Ti2ScN3 in Immm, no. 71 was studied in DFT-r2SCAN, where its resistivity at 300 K (a) equals 17 μΩ cm, its resistivity at 300 K (b) equals 18 μΩ cm and its resistivity at 300 K (c) equals 22 μΩ cm.
VSnCa2O6 in P21/c, no. 14 (T = 600 K) was studied in r2SCAN+U, where its frequency below which heat is carried (50%) equals 87 cm-1 and its frequency below which heat is carried (90%) equals 256 cm-1.
Within HSE06 with spin–orbit coupling, electron transport in rock salt PbTe is found to have a Seebeck coefficient at 600 K (doping 1e+18 per cm³) of -126 μV/K, a Seebeck coefficient at 600 K (doping 1e+19 per cm³) of -178 μV/K and a Seebeck coefficient at 600 K (doping 1e+20 per cm³) of -81 μV/K.
columbite Nb2CuO6 was studied in DFT-r2SCAN, where its highest mode slope equals -0.6 cm-1/GPa, its highest mode Gruneisen parameter equals -0.09 and its bulk modulus equals 129 GPa.
Valence-band holes in PbBa2 in Pnma, no. 62 was studied in r2SCAN with spin–orbit coupling (remark: The undoped crystal's own electrons and holes change the coefficient by 10 μV/K or more up to 10¹⁸ per cm³ at 300 K, up to 10¹⁹ at 600 K and up to 10²⁰ at 900 K, and the second set's often at heavier doping and lower temperature too. Those values, of which some even have their sign reversed, hang on the gap, and on giving electrons and holes the same relaxation time. r2SCAN usually makes a gap too narrow. HSE06 gives these bands a gap of 0.28 eV), where its Seebeck coefficient at 600 K (doping 1e+18 per cm³) equals -44 μV/K, its Seebeck coefficient at 600 K (doping 1e+19 per cm³) equals 119 μV/K, its Seebeck coefficient at 600 K (doping 1e+20 per cm³) equals 180 μV/K and its Seebeck coefficient at 600 K (doping 1e+21 per cm³) equals 74 μV/K.
monoclinic BaCO3 in P21/m was studied in DFT-r2SCAN, where its isochoric specific heat at 298 K equals 0.420 J/(g K).
Nb2Cs3Br9 in P63/mmc, no. 194 was studied in r2SCAN+rVV10, where its rms displacement at 298 K (Cs, c) equals 0.150 Å, its rms displacement at 298 K (Cs, perpendicular to c) equals 0.173 Å, its rms displacement at 298 K (Nb, c) equals 0.117 Å, its rms displacement at 298 K (Nb, perpendicular to c) equals 0.119 Å, its rms displacement at 298 K (Br, c) equals 0.142 Å and its rms displacement at 298 K (Br, perpendicular to c) equals 0.155 Å.
Within r2SCAN+U+rVV10, FeCsI3 in C2/c, no. 15 is found to have a vibrational free energy (50 K) of 11 meV/atom, a vibrational free energy (100 K) of 0.0 meV/atom, a vibrational free energy (200 K) of -37 meV/atom, a vibrational free energy (298 K) of -87 meV/atom, a vibrational free energy (600 K) of -285 meV/atom and a vibrational free energy (1000 K) of -607 meV/atom.
Within r2SCAN with spin–orbit coupling, electron transport in Cu2O in Fd-3m, no. 227 (remark: The undoped crystal's own electrons and holes change the coefficient by 10 μV/K or more up to 10¹⁸ per cm³ at 900 K, and the second set's often at heavier doping and lower temperature too. Those values hang on the gap, and on giving electrons and holes the same relaxation time. r2SCAN usually makes a gap too narrow. HSE06 gives these bands a gap of 2.55 eV) is found to have a Seebeck coefficient at 600 K (doping 1e+18 per cm³) of -590 μV/K, a Seebeck coefficient at 600 K (doping 1e+19 per cm³) of -393 μV/K, a Seebeck coefficient at 600 K (doping 1e+20 per cm³) of -203 μV/K and a Seebeck coefficient at 600 K (doping 1e+21 per cm³) of -61 μV/K.
As measured, AuSn (P63/mmc) has a resistivity of 11.1 μΩ cm (298 K). As measured, AuSn (P63/mmc) has a resistivity of 8 μΩ cm (298 K). Within DFT-r2SCAN, AuSn in Pnma is found to have a resistivity at 300 K (a) of 15 μΩ cm, a resistivity at 300 K (b) of 16 μΩ cm and a resistivity at 300 K (c) of 15 μΩ cm.
Within PBEsol with spin–orbit coupling, Au3RhHf2 in P4mm, no. 99 is found to have a root mean square Fermi speed of 0.39 ×10⁶ m/s, a coupling weighted logarithmic mean phonon energy of 7.3 meV, a coupling weighted root mean square phonon energy of 10 meV, a lambda times mean square phonon energy of 55 meV², a phonon energy below which half of lambda lies of 8.0 meV and a highest phonon energy of 23 meV.
Within HSE06 with spin–orbit coupling, holes in Ba2LaAg5S6 in C2/m is found to have a highest power factor over relaxation time (300 K) of 4.1 ×10¹⁰ W/(m K² s), a highest power factor over relaxation time (600 K) of 10 ×10¹⁰ W/(m K² s) and a highest power factor over relaxation time (900 K) of 18 ×10¹⁰ W/(m K² s).